Computed values

Calculations on a vacancy–In defect pair (V_O–In_Hf) in monoclinic hafnia [P2_1/c] (O site, CN = 3 (Hf), d_avg = 2.08 Å, M = 1 μB (q = 0), 0 μB (q = -1)) with DFT-r2SCAN (remark: one charge is never the lowest (negative U); such values missed their lab check) yield a relaxation energy (charge 0, from the geometry of charge -1) of 1.37 eV and a relaxation energy (charge -1, from the geometry of charge 0) of 1.41 eV.
With DFT-r2SCAN, we obtain for substitutional P on the O site in alpha-quartz silica (spin-polarized, total moment 1 μB at charge state 0 and 0 μB at charge state -1) (remark: such values missed their lab check) a relaxation energy (charge 0, from the geometry of charge -1) of 0.98 eV, a Huang Rhys factor (charge 0, from the geometry of charge -1) of 19, an effective phonon energy (charge 0, along the 0/-1 configuration coordinate) of 41 meV, a relaxation energy (charge -1, from the geometry of charge 0) of 0.98 eV, a Huang Rhys factor (charge -1, from the geometry of charge 0) of 18 and an effective phonon energy (charge -1, along the 0/-1 configuration coordinate) of 42 meV.